First-principles data

At the HSE06 level, amorphous gallium zinc oxide (1:2 Ga:Zn) with one O replaced by F (mean over 3 substitution sites with 4 Zn nearest neighbours of the replaced O) (remark: a learned potential made the glass; not checked against measurements) shows a Fermi level, counted upwards from the conduction band minimum, at which the ion takes two electrons and parts into a neutral O vacancy and a distant ion (charge +1) of 0.41 eV.

According to HSE06, Cl_O in a-InGaZnO4 (first shell of the O site before the defect is introduced: Ga at 1.83 Å, Zn at 1.93 and 1.96 Å) (remark: a learned potential made the glass; not checked against measurements; one site in one model; includes a lasting rearrangement of the glass) has a Fermi level, counted upwards from the conduction band minimum, at which the ion takes two electrons and parts into a neutral O vacancy and a distant ion (charge +1) of 1.20 eV.